h-BN, B(N)–B(N) complex, at the measured lattice, charge 0, atom: B with 2 N at 1.45 to 1.48 Å and 1 B at 1.76 Å, bonded to the defect's own B / HSE06 ΔSCF on r2SCAN geometries (remark: such values missed their lab check, which had only other elements) / binding-energy shift of the B 1s photoemission peak from its position in the defect-free material -0.18 eV
H2 adsorbate on Al-terminated Al3Ta(110) bearing 10.0 C atoms nm⁻², supercell area of 1.4 nm² / rev-vdW-DF2 (remark: the surface itself rearranges; the layer rearranges into a lower form than its reference; may include a further rebuilding of the surface) / H-H bond length of the adsorbed species 0.75 Å
La/H co-substituted polar orthorhombic ZrO2, La at 3.12% of the cation sublattice and H at 1.56% of the anion sublattice, zero pressure, one Zr31LaO63H SQS / r2SCAN+rVV10 (remark: not checked against measurements) / one third of the trace of the optical dielectric tensor 5.06
4H-SiC(0001), with one OH on each top Si atom, ordered monolayer of the aminosilane C16H37NSi (O-H* + R-SiMe2(NMe2) → O-SiMe2R* + HNMe2, R = dodecyl), 3.05 molecules/nm², 1 per cell / r2SCAN+rVV10 on rev-vdW-DF2 geometries (remark: not checked against measurements; on the hexagonally stacked one of this polytype's two terraces; the reference surface relaxed to a lower form) / per-molecule reaction energy ΔE_r (from the uncoated surface and gaseous reactant, ΔE_r < 0 favorable) -0.93 eV
low quartz (O2Si), Mg(Si)–Cu(i) complex, charge +2, spin 3/2, about C1 symmetry, nucleus: O with 2 Si at 1.60 to 1.63 Å, 5.28 Å from the atom with the most spin / PBEsol on HSE06 geometries / a_iso(¹⁷O) -2.06 MHz / electron–nuclear dipolar coupling constant T for ¹⁷O (A∥ = A_iso + 2T) -7.16 MHz / ¹⁷O C_Q -3.88 MHz / net unpaired spin inside the atomic Voronoi polyhedron 0.127 electrons
initially bare Si0.5Ge0.5(100), with buckled dimers (p(2×2)), after adsorbing 1.6 Cl per nm², reaction Cl(g) → Cl(surface), 1.23 nm² cell / HSE06//r2SCAN+rVV10 (remark: r2SCAN+rVV10 missed its lab check on metals; one random arrangement of the alloy) / average reaction energy from zero to this coverage -3.69 eV
a 2-atom In cluster on TiN(111), with a full layer of NH in the places of the next N, unreacted with the surface / DFT (PBEsol) (remark: the same calculation in r2SCAN+rVV10 missed its lab check; the heaped form may be barely stable, or a saddle; an idealized termination) / heaped or upright minus flat-lying energy difference 0.96 eV
Cu_2 cluster on the clean IrO2(110) surface, most stable isomer lying flat on the surface / r2SCAN+rVV10 (remark: the thin slab distorts) / minimum Cu–Cu distance within the cluster 2.46 Å / distance to the nearest surface O atom 1.93 Å / total Bader charge of the cluster 0.94 e / cluster-projected net spin moment, Hirshfeld scheme 0.0 μB / adhesion energy from a single-point free-cluster reference at the supported geometry (positive if bound) 5.58 eV
monoclinic HfO2 in No. 14, In(Hf)–Cu(i) complex, charge +1, spin 1/2, about C1 symmetry, nucleus: Hf with 7 O at 2.04 to 2.25 Å, 3.78 Å from the atom with the most spin / r2SCAN on HSE06 geometries (remark: hardly checked against measurements for such a metal; the isotropic part lacks core polarization) / A_iso(¹⁷⁷Hf) 2.69 MHz / dipolar ¹⁷⁷Hf hyperfine coupling constant T (A∥ = a_iso + 2T) 0.81 MHz
a-Si:H with 10 at.% H (H12Si108 model), reaction Si-Si + HCl → Si-Cl + H-Si of one molecule with one Si-Si bond, at one 2.41 Å bond picked as typical, with the attacked Si bonded to 4 Si, and the leaving Si to 4 Si at angles of 90°, 107° and 118° to the bond, at the transition state / r2SCAN+rVV10 (remark: a learned potential made the glass; other bonds change too; the highest of 2 saddles) / imaginary-mode wavenumber with the rest of the host held rigid 633 1/cm / interatomic distance between the attacked and leaving silicon atoms 2.57 Å / r(Si_attacked–Cl_molecule) 3.39 Å / d(Cl_molecule–H_transferred) 1.67 Å / distance d(Si–H) between the leaving and transferred atoms 2.23 Å
clean GaAs(110), reaction GaCl3(g) → GaCl2* + Cl* (dissociative adsorption; GaCl2 goes to the As atom and Cl to the Ga atom) at two bonded surface atoms (bare Ga and bare As), 1.35 nm² cell / r2SCAN+rVV10 / Ga-As internuclear distance across the new bond in the optimized product structure 2.34 Å / Cl-Ga internuclear distance across the new bond in the optimized product structure 2.18 Å
the reaction CH2CHCHCH2* → CH2CHCHCH* + H* on Hf/N-terminated HfN(100) / RPBE//rev-vdW-DF2 / transition-state energy relative to the adsorbed reactant 1.90 eV / E_a,app (from the gas-phase reactant) 0.45 eV
amorphous InGaZnO4 network, reaction Zn-O + H2S → Zn-SH + H-O of one molecule with one Zn-O bond, at one 1.97 Å bond picked for a low transition state and for a low product, with the attacked Zn bonded to 4 O, and the leaving O to 2 Zn and 2 In at angles of 84°, 113° and 166° to the bond, at the transition state / r2SCAN+rVV10 (remark: a learned potential made the glass; other bonds change too; the attacked bond doesn't fully break) / partial charge of the attacked zinc from Bader analysis 1.29 e / Bader charge on the leaving O atom -1.26 e / q_Bader(S of the molecule) -0.30 e / net atomic charge of the transferred H from Bader analysis 0.30 e
gas-phase dissociative electron attachment e⁻ + AcOtBu → (CH3)3COC(O)CH2⁻ + H, parent molecule: tert-butyl acetate / CCSD(T)//ωB97X-D3(BJ) (remark: not checked against measurements) / E_th (thermochemical, 0 K) 2.50 eV
monoclinic O2Zr in No. 14, Ca(Zr)–F(O) complex, lowest-energy structure taken separately for each charge / hybrid DFT (HSE06) (remark: not checked against measurements) / formation energy relative to the unstrained crystal at -1.5% hydrostatic volume strain, charge -1, Fermi energy at the valence band edge 142 meV / formation energy relative to the unstrained crystal at +1.5% hydrostatic volume strain, charge -1, Fermi energy at the valence band edge -130 meV / E_form(ε_biax = -2%) − E_form(ε_biax = 0), (001) plane, q = -1, E_F = E_V 305 meV / E_form(ε_biax = +2%) − E_form(ε_biax = 0), (001) plane, q = -1, E_F = E_V -271 meV / ΔE^f (q = -1, E_F = E_v, σ ∥ [100], ε = -1%) 82 meV / ΔE^f (q = -1, E_F = E_v, σ ∥ [100], ε = +1%) -84 meV
individual N atom on the (211) surface of Mo / RPBE (remark: not checked against measurements) / E_ad, free-atom reference (negative for exothermic adsorption) -6.222 eV
Ni atom inserted into amorphous Ni50Ta50, atom relaxed after insertion at the largest voids, unweighted mean over sites / RPBE on r2SCAN geometries (remark: the same calculation in r2SCAN missed its lab check; a learned potential made the glass; other atoms move most in some hops; single hops understate the barrier to diffusion) / lowest barrier for a single hop 1.30 eV
β-Si3N4 in P63/m, B on Si's site next to Si on N's site, on the N site with 3 Si neighbours at a mean 1.73 Å, net spin 0 μB at charge +2 and 1 μB at charge +1 / HISS + one-dimensional multiphonon theory with HSE06 coupling (remark: depends on where the coupling is taken; such values missed their lab check badly, and real capture can be far faster) / direct multiphonon hole capture cross-section at room temperature, charge state +1 1.9e-20 cm²
sapphire (Al2O3), Ca(Al)–Cu(i) complex, charge -1, spin 1/2, about C3 symmetry, nucleus: O with 3 Al at 1.78 to 1.85 Å and 1 Ca at 2.47 Å, 1.78 Å from the atom with the most spin, mean of 3 alike / hybrid DFT (HSE06) (remark: this charge is never the stable one) / spin-up minus spin-down p occupation in the atom's PAW sphere 0.013 electrons
amorphous Hf2Si2O5N2, reaction Hf-O + HBr → Hf-Br + H-O of one molecule with one Hf-O bond, mean over 3 typical bonds / r2SCAN on r2SCAN+rVV10 geometries (remark: the same calculation in r2SCAN+rVV10 missed its lab check on reaction energies; a learned potential made the glass; the search is unsure in glasses with a metal; many such bonds gave no path; at some sites the attacked bond doesn't fully break) / reaction energy ΔE referenced to the isolated molecule and the bare glass, negative if favorable 2.01 eV
gaseous Co(CO)(NO)(CNMe), name: carbonyl(methyl isocyanide)(nitrosyl)cobalt / binary-encounter-Bethe (BEB) theory on G0W0 levels//ωB97X-D3(BJ) (remark: not checked against measurements; spin-contaminated) / electron-impact ionization rate constant (Maxwellian EEDF, T_e = 2 eV) 8.4e-16 m³/s / electron-impact ionization rate constant (Maxwellian EEDF, T_e = 3 eV) 4.7e-15 m³/s / electron-impact ionization rate constant (Maxwellian EEDF, T_e = 5 eV) 2.4e-14 m³/s / electron-impact ionization rate constant (Maxwellian EEDF, T_e = 10 eV) 1.1e-13 m³/s
CH2 adsorbed on the Ru(0001) surface precovered with 5.9 × 10^14 CH3/cm², supercell area of 1.02 nm² / r2SCAN+rVV10//rev-vdW-DF2 (remark: the same calculation in rev-vdW-DF2 missed its lab check on clean surfaces) / formation energy ΔE_f with respect to gaseous CH4 and H2 0.66 eV / ΔΔE_ads vs. clean surface (positive = weaker binding) 0.29 eV
gaseous Se(SiMe3)2, name: bis(trimethylsilyl)selenium / G0W0@ωB97X-D3(BJ)//ωB97X-D3(BJ) (remark: not checked against measurements) / ionisation energy of occupied level 12, counted from the highest, degenerate levels grouped 20.7 eV / ionisation energy of occupied level 13, counted from the highest, degenerate levels grouped 22.1 eV / ionisation energy of occupied level 14, counted from the highest, degenerate levels grouped 23.0 eV / ionisation energy of occupied level 15, counted from the highest, degenerate levels grouped 23.0 eV
gas-phase dissociative ionization e⁻ + YCp2(SiH3) → YCp(SiH3) + Cp⁺ + 2 e⁻ / PBE0-D3(BJ)//ωB97X-D3(BJ) (remark: not checked against measurements) / E_th (thermochemical, 0 K) 12.87 eV